First-principles data

formula  space group  case  theory  change of the net moment by a vacancy [μB]
CuZnSiP₅  I4̄  V_Cu×  r²SCAN  0.00
beta-Cd₃TeO₆  -  V_O×  r²SCAN  0.00
Mg₂Cr₃N₅  P6₃/mmc  V_N×  r²SCAN  0.00
alpha-Co2P2O7  P21/c  neutral O vacancy  r²SCAN+U  0.00